First-principles data

Task: estimate the r2SCAN result for IrAl (CsCl prototype), Σ3 (112)[1-10] symmetric tilt grain boundary, P on Ir site (solute replacing Ir at 1.4 Å from the GB plane, coverage of 1 atom per 0.88 nm²) (remark: not checked against measurements).
Answer: segregation energy from a substitutional site in bulk IrAl (negative if bound) -1.06 eV

Task: estimate the r2SCAN result for S substituting for Ir at the metastable form of the coincidence interface of IrAl(110) with O-terminated α-quartz SiO2(0001) (solute replacing Ir, d = 0.4 Å from the interface plane, solute density 1/1.27 nm⁻², coincidence cell 10:6, twist 0°, ε(SiO2) = 1.4%, -0.6%) (remark: not checked against measurements; an idealized interface, with no sites tried inside the SiO2; the partner has distorted; the clean interface may be only metastable; the host has moments that may be an artifact; the solute relaxes over 1 Å off that site).
Answer: segregation energy from a substitutional site in bulk IrAl (negative if bound) -4.42 eV